Computed values

crystal & space group & case & method & remark & result \\
\hline
L12 Rh₃Ta & - & (110)-oriented single crystal, current in the (110) plane at 90° to [001], completely diffuse boundary scattering at the surfaces & r2SCAN + a Boltzmann size-effect model & not checked against measurements; its bulk resistivity comes from a calculation that missed its lab check & line resistivity at 295 K (5 nm CD, aspect ratio 1) 28.8 μΩ-cm; line resistivity at 295 K (10 nm CD, aspect ratio 1) 18.6 μΩ-cm; line resistivity at 295 K (20 nm CD, aspect ratio 1) 13.4 μΩ-cm \\
gas-phase dissociative ionization e⁻ + YCl2(OiPr) → YCl2 + OiPr⁺ (rearranged) + 2 e⁻ & - & - & ωB97M-V//ωB97X-D3(BJ) & not checked against measurements & thermochemical threshold at 0 K 10.70 eV \\
the reaction CH3CH(CH3)NCH2* → CH3CH(CH3)NCH* + H* on Al/Ni-terminated NiAl(110) & - & - & r2SCAN+rVV10//rev-vdW-DF2 & the same calculation in rev-vdW-DF2 missed its lab check & barrier height from the adsorbed reactant to the transition state 0.24 eV; energy of the activated complex relative to the reactant in the gas phase -1.16 eV \\
wurtzite-structure GaN containing 12.5 at.% magnesium and 12.5 at.% germanium relative to total cations & - & fully relaxed, single Ga₃₆Mg₆Ge₆N₄₈ SQS & r2SCAN+rVV10 & - & mean Z*⊥(Ga), perpendicular to c 2.64 e; average cc component of the Born effective charge tensor of Ga 2.77 e; mean Z*⊥(Ge), perpendicular to c 3.10 e; average cc component of the Born effective charge tensor of Ge 3.19 e; mean Z*⊥(Mg), perpendicular to c 1.85 e; average cc component of the Born effective charge tensor of Mg 2.00 e \\
gas-phase reaction TaCl5(PH3) → TaCl5 + PH3 & - & - & PBE0-D3(BJ) & not checked against measurements & enthalpy of bond dissociation at 298 K 66.8 kJ/mol; reaction entropy ΔSr (298 K, 1 bar) 146 J/(mol K) \\
gas-phase dissociation Ga(NMe3) → Ga + NMe3 & - & - & PBE0-D3(BJ)//ωB97X-D3(BJ) & not checked against measurements & D_0 0.55 eV \\
substitutional Mg at the Al site in amorphous Al₂O₃ between two Mo(110) electrodes & - & 2.9 Å from the electrode's outermost atomic layer at interface 1, bonded to 4 O, 8.9×10¹³ cm⁻² & HSE06 hybrid DFT & one site in one model; includes another atom's leaving its site & electrons donated by the defect to the electrode (Bader) -0.52; Bader effective charge of the Mg atom (negative = electrons gained) 1.76 e \\
clean copper (111) surface & - & reaction AlMe3 → AlMe2* + Me* (AlMe3 = trimethylaluminium) at a full inhibitor layer of butanethiol (bound by BuSH → C4H9S* + ½ H2; 6.1 per nm²), less one molecule per cell,, 1.48 nm² supercell & optB88-vdW//r2SCAN+rVV10 & not checked against measurements & E(adsorbed products) − E(separated reactants) -0.01 eV \\
pristine (001) facet of monoclinic-phase HfO₂ & - & ordered monolayer of the amine C6H7N (R-NH2 → RNH2*, R = phenyl) & BEEF-vdW on rev-vdW-DF2 geometries & this kind of calculation missed its lab check; at one density or more, includes a rearrangement of the surface & packing density with the lower energy per molecule (2.53 vs. 3.79) 2.53 molecules/nm² \\
TiN(001)/amorphous HfO₂/TiN(001) & - & O atom (bonded to 1 Al at 1.86 Å and 2 Hf at 2.02 to 2.14 Å; bonded to the added Al; 2.1 Å into the amorphous HfO2 from the electrode's outer plane) at Al on Ti's site (0.3 Å outside the electrode's outer plane) in a stack & PBEsol ΔSCF on r2SCAN geometries & atoms' shifts narrowly missed their lab check; one small model of the interface; the stack has a lower, rebuilt form & O 1s core-level shift relative to the same atom in the defect-free structure 0.39 eV; O 1s chemical shift due to initial-state effects, relative to the same atom in the defect-free system 0.06 eV; screening part of the defect-induced O 1s core-level shift (same atom, with vs. without the defect) 0.33 eV \\
P21/c Hf₀.₅Zr₀.₅O₂ with 6.25% of the cations replaced by Si & - & in-plane lattice fixed to the polar phase's (111) plane at -1% biaxial strain, most stable orientation of this phase, one Hf₁₅Zr₁₅Si₂O₆₄ special quasirandom structure & r2SCAN+rVV10 & not checked against measurements; the monoclinic phase is strongly distorted & shortest axis of the pseudocubic unit cell 5.027 Å; intermediate axis length of the pseudocubic unit cell 5.157 Å; max(apc, bpc, cpc) 5.379 Å \\
a-GaZnO (Ga:Zn = 1:5) & - & Ga atom (neighbours O at 1.83, 1.86, 1.86 and 1.89 Å; nearest metal Zn at 2.83 Å), quenched sample no. 2, free of defects & HSE06 ΔSCF on r2SCAN geometries & not checked against measurements; a learned potential made the glass & Ga 2p binding energy relative to the average for gallium in the defect-free film 0.10 eV \\
ring opening of SiF₂O(SiH₂O)₂ (a cluster model for strained SiO₂) by H₃PO₄ in water at the Si–O bond of SiF₂-O & - & 3 additional explicit H₂O, etchant at 1 mol L⁻¹, alternative pathway (associative) rather than the lowest found & LC-ωPBE-D3(BJ)/SMD//B3LYP-D4 & this method missed its lab check & Gibbs free energy of activation ΔG‡ at 25 °C for the greatest climb from the reactants or any previously reached minimum 40.6 kJ/mol \\
wurtzite-structure AlN containing 8.33 at.% magnesium and 8.33 at.% zirconium relative to total cations & - & (0001) film, 0% epitaxial strain, one Al₄₀Mg₄Zr₄N₄₈ SQS supercell, single-domain state & DFT-LDA & not checked against measurements & 33 component of the piezoelectric stress tensor e 2.10 C m⁻²; 31 component of the piezoelectric stress tensor e -0.74 C m⁻²; 15 component of the piezoelectric stress tensor e -0.37 C m⁻²; effective piezoelectric stress coefficient e31,f of a clamped film -1.62 C m⁻² \\
gaseous CI4⁺ & - & doublet, rearranged, cation of: tetraiodomethane & ωB97X-D3(BJ) & - & Hirshfeld charge of the carbon atom -0.13 e; minimum Hirshfeld atomic charge q(I) 0.18 e; max. Hirshfeld charge on one I atom 0.39 e; Hirshfeld spin on C 0.02; lowest Hirshfeld spin population (Nα − Nβ) on one I atom 0.00; maximum Hirshfeld spin population on a single I atom 0.49 \\
the reaction MoCpCl* → MoCl* + (Cp)* on Mo(110) & - & - & rev-vdW-DF2 & this method puts whole depositions too far uphill & ΔrE for separately adsorbed species 0.32 eV \\
amorphous phase of InGaZnO₄ (3 K/ps quench) & - & O atom (bonded to 1 In and 2 Zn at 1.90 to 2.09 Å), quenched sample no. 7, free of defects & r2SCAN with semicore states & such values missed their lab check; a learned potential made the glass; the sign means little, as η is near 1 & C_Q(¹⁷O) 4.31 MHz \\
gallium arsenide (GaAs) & #216 & (111)[112̄] shear at a constant hydrostatic pressure of 4 GPa, other stress components relaxed, stress and strain relative to the hydrostatic state & DFT (PBEsol) & not checked against measurements & τ_ideal (true shear stress, first peak) 4.57 GPa; engineering shear strain at peak shear stress 24.5 % \\
reaction RuO2* → RuO* + O* on Al-terminated RuAl(100) precovered with 20.5 O per nm² & - & surface cell area 1.07 nm² & rev-vdW-DF2 & this method missed its lab check on clean surfaces' barriers; the surface itself rearranges; the layer rearranges into a higher form than its reference, and a lower one may exist; an adsorbed state may be short-lived; the layer has a lower arrangement that the search missed; may include a further rebuilding of the surface; no saddle, and the path may rise further & E_max(proposed path) − E(adsorbed reactant) 2.23 eV; highest energy on the proposed pathway, referenced to products adsorbed on separate slabs 5.98 eV \\
gaseous GeH2F2⁻ & - & doublet, anion of: difluorogermane & ωB97X-D3(BJ) & - & Hirshfeld charge of the germanium atom 0.06 e; Hirshfeld charge per H atom -0.12 e; Hirshfeld charge per F atom -0.41 e; Hirshfeld spin on Ge 0.69; spin population (Hirshfeld) of each hydrogen atom 0.04; spin population (Hirshfeld) of each fluorine atom 0.11 \\
2×1 reconstruction of the clean Si(001) surface & - & reaction SiHCl3(g) → SiCl3* + H* (dissociative adsorption; SiCl3 goes to the Ge atom and H to the Si atom) at neighbouring atoms of two dimers in one row (bare Si and bare Ge), 2.36 nm² surface cell & RPBE//r2SCAN+rVV10 & r2SCAN+rVV10 missed its lab check on barriers; the path was followed in a higher electronic state & activation energy from the adsorbed state 0.49 eV; ΔETS with reactants at infinite separation as reference 0.69 eV; reverse activation energy 1.58 eV; energetic span of the reaction path (largest rise from any state to a later one) 0.69 eV \\
gaseous MoCl2(NH2)⁺ & - & triplet, cation of: amidodichloromolybdenum & PBE0-D3(BJ)//ωB97X-D3(BJ) & the singlet is spin-contaminated, so the true gap is probably about twice this & singlet–triplet electronic energy gap (ES − ET) 0.31 eV \\
a shorted capacitor of polar (Pca21) ZrO2 (001) between N-ended WN(0001) electrodes & - & 8 cation planes thick, NiAs-type WN strained to fit the film, abrupt single-domain model, polarization counted from cubic fluorite & TASK on r2SCAN+rVV10 geometries & not checked against measurements; the electrode is strained by up to 6.8%; an electrode reconstructed & out-of-plane electric field E_film (negative if opposed to the polarization P) 10.4 MV/cm \\
the gas-phase reaction Al(CH3)3 + SiCl(OSiH3)3 → Al(CH3)2Cl + Si(CH3)(OSiH3)3 & - & second reactant: a molecular model of a chloride; surface modeled: silica & r2SCAN-D4//ωB97X-D3(BJ) & not checked against measurements & ΔH_rxn at 298 K -82.6 kJ/mol \\